DFT results

According to r2SCAN+rVV10, C15H18N2O (P1) has an average Bader volume per C atom of 9.8 Å^3, an average Bader volume per H atom of 6.6 Å^3, an average Bader volume per O atom of 12.8 Å^3 and an average Bader volume per N atom of 12.5 Å^3.
According to r2SCAN, SrZnAl3 (I-4m2) has an ε1 at 633 nm of 5.0 and an imaginary permittivity ε″ at 633 nm of 30.
According to r2SCAN with spin–orbit coupling, VNaK2S4 (Pmn21) has a spin-orbit-induced spin splitting in the valence band of 0.00 meV and a CB spin splitting of 0.00 meV.
According to r2SCAN, Ir3VLa2Ge4 (P-4m2) has a shortest Ir–Ge bond length of 2.50 Å, a shortest V–Ge bond length of 2.55 Å and a shortest La–Ge bond length of 3.30 Å.
According to r2SCAN, YTeO3Cl (Pnma) has a calculated smallest same-k valence-to-conduction gap with SOC of 4.44 eV.
At the r2SCAN+rVV10 level, C14H12CdO7 (Ima2) shows a hole effective mass along the c axis of 13 m_e.
According to r2SCAN, ScLaSi (P4/nmm) has a σ_abs/V for a small spherical nanoparticle in water at λ = 400–700 nm of 14 μm²/μm³ and a σ_abs/V for a small spherical nanoparticle in water at λ = 700–1350 nm of 5.3 μm²/μm³.
According to r2SCAN, RhAgS2 (P21/m) has a B/G of 3.90, a longitudinal wave speed cL of 4.73 km/s, a S-wave velocity VS of 2.07 km/s, a Debye velocity of 2.34 km/s, a Debye temperature TD of 259 K and a glass limit of κ_lat of 0.68 W m⁻¹ K⁻¹.
At the r2SCAN level, NbCs3F6 (P-1) shows a hole effective mass mh* at 6° from [010] of 32 m_e.
At the r2SCAN level, Al4Ir5Fe (P4/mmm) (remark: metallic, and in good metals electrons carry most of the heat) shows a B/G of 1.98, a longitudinal wave speed cL of 5.51 km/s, a S-wave velocity VS of 3.02 km/s, a Debye velocity of 3.37 km/s, a Debye temperature TD of 422 K and a glass limit of κ_lat of 1.1 W m⁻¹ K⁻¹.
At the r2SCAN+rVV10 level, PbCs6Br8 (R-3) shows an average partial charge on cesium by Bader partitioning of 0.84 e, an average partial charge on lead by Bader partitioning of 1.18 e and an average partial charge on bromine by Bader partitioning of -0.77 e.
At the r2SCAN level, Y6ZnSe2S3 (C2/m) shows an ε1 at 633 nm of -1.9 and an imaginary permittivity ε″ at 633 nm of 9.5.
According to r2SCAN, Sc2MgIn5 (Pbam) has a formation energy per atom of -0.4 eV per atom.
According to r2SCAN, W4GaS8 (F-43m) has a Fermi-level DOS projected onto Ga 4s orbitals (per eV per Ga atom) of 0.010, a Fermi-level DOS projected onto Ga 4p orbitals (per eV per Ga atom) of 0.061, a Fermi-level DOS projected onto W 5d orbitals (per eV per W atom) of 1.61 and a Fermi-level DOS projected onto S 3p orbitals (per eV per S atom) of 0.15.
At the r2SCAN level, DyZn5Al3 (I4/mmm) shows a reflectance at 450 nm of 69 %, a reflectance at 550 nm of 66 %, a reflectance at 633 nm of 69 % and a reflectance at 650 nm of 69 %.
According to r2SCAN, Co9ZrLa2 (R-3m) has a Co 3d PDOS per atom integrated over occupied states of 7.8 and a band center ε_3d − EF of occupied Co states of -2.45 eV.
At the r2SCAN level, CuPd2Y (I4/mmm) shows an energy width ΔE of the hyperbolic window of 0.00 eV and an average interband ε₂ between 800 and 2500 nm of 16.
According to r2SCAN, Ir5V3 (Cmmm) (remark: metallic, and in good metals electrons carry most of the heat) has a B/G of 1.75, a longitudinal wave speed cL of 5.72 km/s, a S-wave velocity VS of 3.25 km/s, a Debye velocity of 3.62 km/s, a Debye temperature TD of 449 K and a glass limit of κ_lat of 1.2 W m⁻¹ K⁻¹.
At the r2SCAN shifted to the HSE06 gap level, YTb2Rb3O6 (C2/m) shows a refractive index along c* at a wavelength of 589 nm of 1.81, a refractive index n along [100] at λ = 589 nm of 1.88 and a refractive index along the b axis at 589 nm of 1.88.
According to r2SCAN, Zn2IrSr (R3m) has an average partial charge on strontium by Bader partitioning of 1.37 e, an average partial charge on iridium by Bader partitioning of -1.50 e and an average partial charge on zinc by Bader partitioning of 0.06 e.
According to r2SCAN, PuU2Na3N6 (C2/m) has a me* along b of 13 m_e, an electron effective mass at 20° from the normal to the ab plane of 19 m_e and an electron effective mass at 20° from the a axis of 34 m_e.
According to r2SCAN+rVV10, Ni3MnSe8 (R-3m) has a magnitude of the Mn quadrupole coupling constant of 9.49 MHz and a highest zero-field quadrupole resonance frequency of the Mn nuclei of 2.84 MHz.
At the r2SCAN level, AlFe6V5 (Immm) shows an average Bader volume per V atom of 10.5 Å^3, an average Bader volume per Fe atom of 15.0 Å^3 and an average Bader volume per Al atom of 8.2 Å^3.
According to r2SCAN, Sr2C3 (Fdd2) has an average partial charge on strontium by Bader partitioning of 1.44 e and an average partial charge on carbon by Bader partitioning of -0.96 e.